Simulation summary

formula; symmetry; measured; theory; ΔHf [eV atom⁻¹]
CrSrSb; No. 129; -; HSE06 hybrid DFT; -0.78
SbAsF₈; No. 1; -; rev-vdW-DF2; -2.22
CsGeBrCl2; Cm; -; r2SCAN+rVV10; -1.47
CuO; P6222; CuO (C2/c): formation enthalpy -157 kJ/mol (298 K); GGA-PBE; -0.47
La₄LiB₃N₆; No. 229; -; GGA-PBE; -1.02
ScP₂; No. 14; -; r2SCAN meta-GGA; -1.04
B₄O₅F₂; No. 36; -; r2SCAN meta-GGA; -2.66
PtAcSb; No. 198; -; r2SCAN meta-GGA; -1.21